## Nb₂TaN₅ (Cmc2₁)
r²SCAN+SOC results
atomic volume: 12.8 Å³/atom

## GaLaSe₂ (Pmc2₁)
PBEsol results
formation energy from the elements: -1.41 eV per atom

## Li2ThGeSeS3 (Pm)
TASK results
hole conductivity effective mass (directional harmonic mean): 0.492 m0

## TiNaSe₂ (I4̄m2)
LDA+SOC results
calculated band gap E_g: 0.00 eV

## VTa₅ (P4/mmm)
r2SCAN results
cell parameter a: 3.251 Å
cell parameter along the c axis: 9.829 Å
ρ: 15.28 g cm⁻³
nearest-neighbor distance averaged over all atoms: 2.804 Å
average distance from V to its 8 nearest neighbors: 2.756 Å

## AlW2Ti (Imm2)
HSEsol results
atomic volume: 15.5 Å³/atom

## TiNbMoAl5 (P4/mmm)
PET-OMat-S (machine-learned potential) results
bulk modulus B: 122 GPa

## GaAgMg₂Se₄ (I4̄2m), +1.12% shear deformation between [100] and [001]
r2SCAN results
nearest-neighbor distance averaged over all atoms: 2.485 Å
d_min(Mg–first shell): 2.568 Å
largest Mg–ligand distance in the first coordination shell: 2.573 Å

## InLuY₂Mg₂ (P3̄m1), under biaxial strain of -0.75% in the (0001) plane
OFR2 results
atomic volume: 25.2 Å³/atom

## ZnLiBa₄ (P4/mmm)
PBEsol results
bulk modulus B: 12 GPa

## Sn₂Zn (Fm3̄m)
r2SCAN results
atomic volume: 24.9 Å³/atom

## GaIn₃Ag₄O₈ (P3̄m1)
PBEsol results
single-crystal elastic constant C33: 345.7 GPa
single-crystal elastic constant C44: 12.12 GPa
Hill-averaged Poisson ratio: 0.382

## Al₃Mo₄ (I4/mmm)
r2SCAN results
atomic volume: 15.3 Å³/atom

## Fr2Ga2Sb2O (C2/m)
r²SCAN+D3(BJ) results
formation energy from the elements: -0.83 eV per atom

## Zn₄SSe₃ (P4̄3m)
PET-MAD-S 1.6+D3(BJ) (machine-learned potential) results
directionally averaged lattice thermal conductivity κ_L at room temperature: 18.67 W/m·K
orientation-averaged phonon thermal conductivity at room temperature for isotopically pure material: 19.56 W/m·K

## InTlCa₂Br₅Cl (P1)
PBEsol results
remark: doubtful
hole conductivity effective mass (directional harmonic mean): 2.831 m0

## ZnMg₃SeTe₃ (R3m)
LDA results
remark: doubtful: it includes the strain energy of another functional's geometry
formation energy from the elements: -0.77 eV per atom

## BeCdSeTe (P3m1)
PET-OMat-S (machine-learned potential) results
remark: without LO-TO splitting
highest phonon wavenumber at q = 0 (without LO–TO splitting): 517 1/cm

## AlCuI₄ (I4̄)
HSE06 results
calculated band gap E_g: 4.00 eV

## YC2 (P6/mmm), on the lattice of YB2
r²SCAN-L results
electronic DOS in a window of about ±0.2 eV centered on the Fermi energy: 0.432 states/eV per atom
mean Fermi velocity ⟨v_F⟩: 6.833 10⁵ m/s

## Ag₄Cl₃Br (I4̄2m), -0.75% uniaxial strain parallel to [001]
HSE06 results
calculated band gap E_g: 2.63 eV

## La2ScRhZn2 (I4/mmm)
r2SCAN results
atomic volume: 22.7 Å³/atom

## PbBrI (R3̄m), under biaxial strain of -2% in the (0001) plane
rVV10 results
calculated smallest direct gap: 1.828 eV

## YAsO3 (R3m)
HSE06 results
atomic volume: 17.4 Å³/atom